optB88-vdW//rev-vdW-DF2 gives the reaction Al(N(CH3)2)(EtCp)* → Al(N(CH3)2)* + (EtCp)* on Al/Co-terminated CoAl(110) (remark: the same calculation in rev-vdW-DF2 missed its lab check; the program warned about an electronic state) a transition-state energy relative to the adsorbed reactant of 0.32 eV.

rev-vdW-DF2 predicts that the band of the antisymmetric Si-Cl stretch of Cl bonded to Si (one mode per cell) at the reacting site after the step SiH2Cl2(g) → SiHCl2* + H* (at two bonded surface atoms (bare Ge and bare Ge)) on H/Ge(110) (H-capped everywhere but the reacting site) (1.4 nm² surface cell) (remark: the product may have lower forms) has a harmonic wavenumber of 530 cm^-1.

LDA predicts that perovskite CaTiO3 with 2 Nb for Ti and 1 Ca vacancy in 8 formula units (lowest arrangement found, stress-free, space group P1, pseudocubic axes a ≤ b ≤ c) (remark: the same calculation in r2SCAN+rVV10 missed its lab check; the cell is polar, so this may be a frozen ferroelectric's response) has an a-axis soft-mode frequency of 131 cm^-1, a wavenumber of the soft transverse optical phonon polarised along b of 87 cm^-1, a frequency of the soft mode polarized along c of 95 cm^-1, a proportion of the ionic dielectric response along a arising from the soft phonon of 0.16, a fractional soft-mode contribution to ε_ion along b of 0.27 and a c-axis soft-mode contribution normalized to the c-axis ionic dielectric constant of 0.09.

transition-state theory on optB88-vdW//r2SCAN+rVV10 predicts that the reaction Mo(NtBu)2(NMe2)* + H2 → MoH(NtBu)(NHtBu)(NMe2)* on OH-terminated a-SiO2 (4.1 groups/nm²) following O–H* + Mo[NC(CH3)3]2[N(CH3)2]2(g) → O–Mo[NC(CH3)3]2[N(CH3)2]* + HN(CH3)2(g) (1.45 nm² periodic slab, gas held at 10 Pa) (remark: not checked against measurements; one patch of a glass that a learned potential made; the slab has a lower form; with estimated vibrations) has a log10(k/s⁻¹) from the adsorbed state at 250 °C of -4.3.

r2SCAN+rVV10//rev-vdW-DF2 predicts that the reaction Cu(hfac)2* → Cu(CF3C(O)CC(CF3)O)(hfac)* + H* on Al-terminated θ-CuAl2(001) precovered with 3.8 C2H5 per nm² (1.83 nm² cell, hfac: hexafluoroacetylacetonate) (remark: the same calculation in rev-vdW-DF2 missed its lab check on clean surfaces' barriers; the barrier may be too high, as the path starts above the reactants' lowest state; the layer rearranges into a higher form than its reference, and a lower one may exist) has an energy of the activated complex relative to the reactant in the gas phase of -2.92 eV.

transition-state theory on rev-vdW-DF2//r2SCAN+rVV10 gives tricarbonyl(trimethylenemethane)ruthenium adsorbed on a full inhibitor layer of 3-hexyne (bound by hexyne → C6H9* + H*; 2.6 per nm²) on clean C54-TiSi2(001) surface (1.57 nm² periodic slab, gas held at 10 Pa) (remark: not checked against measurements; the slab has a lower form; with estimated vibrations) a log₁₀ of the equilibrium fractional surface coverage of the undissociated molecule at 250 °C, reactions excluded of -10.3.

PBEsol + Boltzmann transport with a constant mean free path predicts that epsilon-Ni3N (at the r2SCAN equilibrium geometry) (remark: not checked against measurements) has a transverse Lorentz-force magnetoresistance Δρ/ρ (mean over three axes, B × MFP = 100 T nm) of 0.85 %, a transverse Lorentz-force magnetoresistance Δρ/ρ (mean over three axes, B × MFP = 1000 T nm) of 23 %, an orbital contribution to the longitudinal magnetoresistance at Bλ = 100 T nm, averaged over x, y and z of 0.29 % and an orbital contribution to the longitudinal magnetoresistance at Bλ = 1000 T nm, averaged over x, y and z of 7.8 %.

HSE06 (partly with r2SCAN force constants) + T-matrix and Boltzmann transport predicts that a Mg-for-B substitution (Mg_B) in zinc-blende BP [#216] (charge -1, defect conc. 1E20 cm-3, w/o free-carrier scattering) (remark: the same calculation in r2SCAN missed its lab check on dopants that give free carriers) has an average inverse relaxation time for phonon-defect scattering at 1.5 THz of 0.15 ns⁻¹, an average inverse relaxation time for phonon-defect scattering at 2 THz of 0.53 ns⁻¹, an average inverse relaxation time for phonon-defect scattering at 3 THz of 4.1 ns⁻¹, an average inverse relaxation time for phonon-defect scattering at 4 THz of 170 ns⁻¹, an average inverse relaxation time for phonon-defect scattering at 6 THz of 96 ns⁻¹ and an average inverse relaxation time for phonon-defect scattering at 8 THz of 160 ns⁻¹.

B2GP-PLYP-D3(BJ)//ωB97X-D3(BJ) gives the gas-phase dissociative electron attachment e⁻ + Nb(NtBu)(OH) → Nb(NtBu) + OH⁻ (remark: not checked against measurements; a ground state's spin is unsure) an Eth (thermochemical, 0 K) of 3.15 eV.

r2SCAN gives an O atom (bonded to 2 In and 1 Ga; 2.61 Å from the defect) at interstitial H (charge +1; as a hydroxyl; nearest metals Zn at 2.5 Å, In at 2.6 Å, Ga at 2.6 Å, In at 2.7 Å and In at 3.0 Å) in a-InGaZnO (In:Ga:Zn = 4:1:1) (remark: such values missed their lab check; a learned potential made the glass) a ¹⁷O quadrupole coupling C_Q (eQV_zz/h) of 4.77 MHz and a ηQ of 0.36.

r2SCAN gives HfO2 with the monoclinic P21/c structure, La acceptors on 6.25% of the cation sublattice, O-site vacancies (1.56%) providing charge compensation (+1% biaxial strain relative to the polar phase's (001) plane, lowest-energy orientation for this phase, one Hf30La2O63 SQS cell) (remark: not checked against measurements) a tr(ε^S)/3 (static, relative) of 19.3, an out-of-plane static permittivity at fixed strain, long axis along the film normal and twofold axis in plane of 16.4, a mean high-frequency relative permittivity of 4.56, a lowest eigenvalue of the clamped static dielectric tensor of 16.0, a middle eigenvalue of the static dielectric tensor at fixed strain of 20.7 and a largest principal low-frequency dielectric constant, clamped (fixed strain) of 21.1.

RPBE//rev-vdW-DF2 gives SiN(C(CH3)(NCH3))(CH3) adsorbed on Ni/Si-terminated NiSi(111) (remark: the same calculation in rev-vdW-DF2 missed its lab check) a ΔEf [CH4(g)/NH3(g)/SiH4(g)/H2(g) reference] of 4.11 eV.